LDA predicts that Mn substituting for Al in monoclinic AlNbO₄ in C2/m, #12 (1-in-6 replacement) has a total magnetic moment per cell of 4 μ_B and a maximum atom-resolved spin moment of 3.443 μ_B.
r²SCAN gives Fe substituting for vanadium in V₂GaC in P6₃/mmc, #194 (1-in-16 replacement) a lattice parameter a of 2.920 Å, a length of lattice vector c of 12.74 Å, a mean dopant–neighbour distance over the 3 closest atoms of 2.024 Å and a ΔV/V (per-atom volumes) of -0.184 %.
r2SCAN+SOC gives CsZnAs in P-6m2, #187 a heat of formation of -0.57 eV atom⁻¹.
r²SCAN gives ordered Ta₀.₇₅Nb₀.₂₅W₂ in Cm, #8 a density of states within about 0.4 eV of the Fermi energy of 0.457 states/eV per atom, an isotropic shear modulus μ (Hill approximation) of 126.2 GPa, a Young's modulus E in the Hill approximation of 328.6 GPa, an E_mix (ref. TaW₂ and NbW₂, both Cmcm) of 0.287 meV/atom, a Poisson's ratio (Hill) of 0.301 and an aggregate compressional wave velocity VP of 5.013 km s⁻¹.
GGA-PBEsol gives Ge substituting for Ga in AgZnGa in P3m1, #156 (1-in-9 replacement) (remark: doubtful) a density of states within about 0.4 eV of the Fermi energy of 0.336 states/eV per atom.
GGA-PBEsol gives ordered Cd₀.₂Zn₀.₈Se₀.₈Te₀.₂ in R3m, #160 a minimum optical phonon frequency ω_min at the Γ point (imaginary modes negative) of 24.68 cm-1.
optPBE-vdW predicts that ordered Hg₀.₅Zn₀.₅Se₀.₅Te₀.₅ in Pmn2₁, #31 (remark: doubtful: it includes the strain energy of another functional's geometry) has a heat of formation of -0.32 eV atom⁻¹.
r2SCAN+SOC gives the (110) surface of Ti4AgZn in P4/mmm (8.3 Å film) a density of states within about 0.2 eV of the Fermi energy of 1.416 states/eV per atom.
HSE12 gives a (111) slab of Cs₂ThI₆ (film thickness ~14 Å, plane indexed on the ordered lattice, Cl replacing the outermost I atoms) an electron affinity of 1.62 eV.
r2SCAN+rVV10 predicts that a neutral native Ga interstitial in La₂IrPt₃Ga₄ in P-4m2, #115 (30-site supercell, all Δμ = 0 relative to the elemental phases) has a defect formation enthalpy ΔHf of 1.67 eV.
PBEsol+D3 gives the (11-20) HgSbP surface in P3m1, #156 (3.8 Å slab) (remark: doubtful: it includes the strain energy of another functional's geometry) a surface formation energy of 0.60 J/m².
HSE06 gives Ti₃Pt₂NiSi₃ in P3m1, #156 a theoretical band-gap energy of 1.34 eV.
PET-OMat-S (machine-learned potential) gives S substituting for Se (site 1 of 4) in ordered In₀.₇₅Ga₀.₂₅Se in P-6m2, #187 (1-in-24 replacement) (remark: doubtful: it includes the strain energy of another functional's geometry) an energy of substitution of 0.06 eV.
GGA-PBEsol predicts that the (101) Ca₃Ga₂O₆ surface in I4/mmm, #139 (3.7 Å slab) has a theoretical lowest direct band-gap energy E_dir of 2.180 eV.
r²SCAN predicts that the (10-10) surface of BaPt2In in P63/mmc (12.0 Å film) has a workfunction of 3.46 eV.
PET-OMat-S (machine-learned potential) predicts that ScHf₄N₄ in I4/m, #87 has an elastic stiffness constant C44 of 116.4 GPa, a Poisson's ratio (Hill) of 0.239, an aggregate compressional wave velocity VP of 5.619 km s⁻¹, a vt (polycrystal) of 3.291 km s⁻¹ and an elastic Debye temperature θD of 462.0 K.
HSE06 gives SrPdP in P-6m2, #187 a theoretical band-gap energy of 0.00 eV.
LDA gives TaIrCu3Ni in R3m a density of states within about 0.4 eV of the Fermi energy of 0.605 states/eV per atom.
HSE06 predicts that the (110) BaIn₃Bi₂ surface in C2/m, #12 (5.3 Å slab) has a theoretical band-gap energy of 0.00 eV.
LDA predicts that the (100) Y₂ScGe₂ surface in P4/mbm, #127 (3.6 Å slab) has a density of states within about 0.2 eV of the Fermi energy of 1.767 states/eV per atom.
GGA-PBEsol gives a (110) slab of PtZnIn (thickness ~11 Å, Al replacing the outermost In atoms) a density of states within about 0.2 eV of the Fermi energy of 0.461 states/eV per atom.
MACE-MPA-0 (machine-learned potential) gives Nb substituting for Cu in CuBC₄N₄ in P-43m, #215 (1-in-4 replacement) an energy of substitution of -0.49 eV.
GGA-PBEsol gives the (11-20) RuCoNi₂ surface in P-6m2, #187 (5.1 Å slab) a workfunction of 4.61 eV.
HSE06 predicts that the (100) TaNb₂As surface in I-4, #82 (10.3 Å slab) has a density of states within about 0.2 eV of the Fermi energy of 0.519 states/eV per atom.